Calculated properties

adsorbate-free Mo(110), band of the antisymmetric Ru-C stretch of CH2 bonded to C and Ru (2 modes per cell) at the reacting site after the step Ru(dmbd)(CO)3 → Ru(dmbd)(CO)2* + CO* (dmbd = 2,3-dimethylbutadiene), 1.1 nm² cell by rev-vdW-DF2 (remark: the product may have lower forms) -> average length of the bonds undergoing the stretching vibration 2.227 Å
α-cristobalite SiO2(101) with 4.9 single silanols per nm², band of the O-C stretch of CH3 bonded to O (one mode per cell) at the reacting site after the step O-H* + Hf(MeCp)2Me(OMe) → O-Hf(MeCp)Me(OMe)* + MeCpH, 1.6 nm² cell by rev-vdW-DF2 (remark: such values missed their lab check in r2SCAN+rVV10; the product may have lower forms) -> band position (harmonic approximation) 1102 cm^-1
a-GaZnO (Ga:Zn = 2:1), O atom (neighbours Ga at 1.88 Å (which has 4 O), Ga at 1.88 Å (4 O), Ga at 2.03 Å (5 O); 3.34 Å from the defect) at an O vacancy (charge 0; the missing O was bonded to 2 Ga and 2 Zn; nearest metals Zn at 2.1 Å, Ga at 2.2 Å, Ga at 2.2 Å, Zn at 2.3 Å and Ga at 3.5 Å) by r²SCAN with half a core hole (remark: such values missed their lab check; a learned potential made the glass) -> O K-edge XAS onset shift vs. the same atom in the defect-free structure -0.50 eV, shift of the intensity-weighted mean energy of the O K-edge absorption vs. the same atom with the defect absent 0.39 eV
amorphous InGaZnO4, one Ar atom, at one cell's lowest site, centred 1.12 Å from the nearest atom of the undisturbed glass, closest contact Ar to O 2.69 Å by r²SCAN+rVV10 (remark: not checked against measurements; a learned potential made the glass; bonds of the glass change) -> dissolution energy (referenced to the free gas, negative if favorable) 1.33 eV, zero-point vibrational energy (ZPVE) correction to the solution energy 0.03 eV
ordered Hf0.5Zr0.5O2 [Pc], Ti–F defect pair (Ti_Hf–F_O), polar orthorhombic phase, Hf and Zr in alternate (001) planes, charge +1, on the O site with 2 Hf at 2.04 to 2.13 Å and 1 Zr at 2.17 Å, atom: F with 1 Hf at 2.11 Å, 1 Zr at 2.27 Å, 1 Ti at 2.34 Å and 5 O at 2.45 to 2.71 Å, part of the defect by PBEsol ΔSCF on r²SCAN geometries (remark: such values missed their lab check, which had only other elements) -> ΔE_B(F 1s) relative to F_O (q = +1) -0.36 eV
anatase TiO2, Mg substitutional on Ti (Mg_Ti), net spin 2 μB at charge +2 and 1 μB at charge +1 by DD-r²SCAN (remark: the same atoms are lower as another defect) -> offset ΔQ of the potential energy curve minima for charge states +2 and +1 2.27 amu^½ Å, maximum atomic displacement between charge states +2 and +1 0.17 Å
cubic Y2O3, vacancy–F defect pair (V_Y–F_O), charge -1, spin 1/2, on the Y site with 6 O at a mean 2.28 Å, about C1 symmetry, nucleus: F with 3 Y at 2.26 to 2.41 Å, part of the defect, 5.05 Å from the atom with the most spin by HSE06 hybrid DFT (remark: this charge is never the stable one) -> atomic spin population (Voronoi partitioning) 0.000 electrons
single In adatom at a type-A step edge (square microfacet) of Zn(0001) by transition-state theory on PBEsol with r²SCAN+rVV10's prefactor (remark: the same calculation in r2SCAN+rVV10 missed its lab check on barriers; only a scale, as the barrier is under 3 kT) -> edge-diffusion jump rate per path along the base of the step at 25 °C 7.6e+10 s⁻¹, edge-diffusion jump rate per path along the base of the step at 100 °C 1.3e+11 s⁻¹, edge-diffusion jump rate per path along the base of the step at 250 °C 2.5e+11 s⁻¹, edge-diffusion jump rate per path along the base of the step at 400 °C 3.6e+11 s⁻¹